{"formula": "tetragonal PtAg3CuAl3", "sg": "P4mm", "case": "at the lattice parameters of PtNi3CuAl3", "xc": "DFT-PBE", "computed band gap [eV]": 0.0}
{"formula": "cubic potassium cadmium fluoride", "sg": "Pm-3m", "case": "at a pressure of 6 GPa", "xc": "DFT (r2SCAN)", "computed smallest direct gap [eV]": 6.226}
{"formula": "hexagonal LuNbSe4", "sg": "P-6m2", "xc": "DFT (LDA)", "density of states within about 0.2 eV of the Fermi level [states/eV per atom]": 1.042}
{"formula": "trigonal ordered Ge0.25Si0.75C", "sg": "P3m1", "case": "at the lattice parameters of SnSi3C4", "xc": "DFT-PBE", "bulk modulus [GPa]": 140}